Simulation summary

r2SCAN+rVV10 gives a Cu interstitial defect in cubic Mg2Hf3Se8 (P2_13) a lattice volume expansion due to a single copper interstitial of -1.7 Å3 and a Cu-induced change in net cell magnetic moment (one atom added) of 0.00 Bohr magnetons. r2SCAN+rVV10 gives trigonal CaMgAsI (P3m1) a K_0 of 40 GPa. r2SCAN predicts that the (103) surface of orthorhombic SrMgO2 (Pnma) has a surface energy per unit area of 1.21 J/m^2. r2SCAN predicts that CuMgBeAlS4 (Pc) has an enthalpy of formation of -1.18 eV per atom. r2SCAN predicts that rhombohedral CsTaF6 (R-3m) has an enthalpy of formation of -3.53 eV per atom. r2SCAN gives the (0001) surface of trigonal Zr14Nb3C16O2 (P-3m1) a WF of 5.28 eV. HSE06 predicts that trigonal Hf2N2Se (P-3m1) has an enthalpy of formation of -1.77 eV per atom. BEEF-vdW predicts that ZrRuSb (F-43m) (compare: mixture) has a formation energy calculated with the BEEF-vdW functional of -0.509 eV per atom, a BEEF-vdW ensemble spread in E_form of 0.147 eV per atom, a spread of ΔE = E − E(competing-phase mixture) of 78 meV/atom and an ensemble probability of stability against decomposition into its competing phases of 12 %. r2SCAN+rVV10 predicts that orthorhombic TbScBr3 (Pbam) has a shear modulus μ of 15 GPa and a Young's modulus of elasticity of 36 GPa. PBE0 gives trirutile-type MgTa2O6 a net magnetic moment μ of 0.00 μB per atom. DD-r2SCANH with spin-orbit coupling predicts that triclinic Ba7Sr6Hg(O2)14 (P-1) has a computed bandgap energy of 4.69 eV. r2SCAN gives the (120) surface of Sc5CoGa2 (Pbam) (remark: perhaps lowered by a distortion) a surface energy per unit area of 1.36 J/m^2. r2SCAN+rVV10 predicts that the (211) surface of cubic Ca3B2N4 (Pm-3m) has an ionization energy of 3.35 eV. a learned potential, on a structure that the potential relaxed and DFT didn't gives K11V3O13 (R3) a volume after relaxation with a machine-learning interatomic potential instead of DFT of 19.39 Å³/atom, an energy of formation ΔE_f from a machine-learned interatomic potential at the geometry optimized with that potential rather than DFT of -2.135 eV per atom and an energy relative to competing phases from a machine-learning potential, on a geometry optimized with the potential but not with DFT of 62 meV/atom. r2SCAN gives Mg3N2 (R-3c) a net magnetic moment μ of 0.00 μB per atom. r2SCAN+rVV10 gives Y4O3(O2)3 (C2/m) an average volume per atom of 13.1 Å³/atom. PBEsol predicts that the (40-1) surface of monoclinic V3O (C2/m) has a surface energy per unit area of 2.60 J/m^2. r2SCAN gives hexagonal Hf7Al3B20 (P6/mmm) an enthalpy of formation of -0.73 eV per atom. r2SCAN+rVV10 gives Cu2MgGeSe4 (I-4) an average volume per atom of 22.3 Å³/atom. r2SCAN predicts that the (001) surface of monoclinic Ta12Nb3Hg3N7 (C2/m) has a WF of 4.68 eV. PBEsol gives the (110) surface of YPd6Sn (Fm-3m) a WF of 4.20 eV. r2SCAN predicts that monoclinic RbBa2Pt8 (Cm) has an enthalpy of formation of -0.54 eV per atom. r2SCAN gives orthorhombic BaPdSe (Cmcm) a net magnetic moment μ of 0.00 μB per atom. r2SCAN gives hexagonal Ta2NiAl3 (P6_3/mmc) a net magnetic moment μ of 0.00 μB per atom.